DFT results

| crystal | functional | remark | ΔE<sub>sub</sub> of B relative to the most stable B state there [eV] | energy difference between interstitial B and the most stable state of B there [eV] |
|---|---|---|---|---|
| B diffusion along the Σ9 (114)[1-10] symmetric tilt grain boundary in bcc W | DFT-PBEsol | the same calculation in r2SCAN missed its lab check | 2.04 | 0.00 |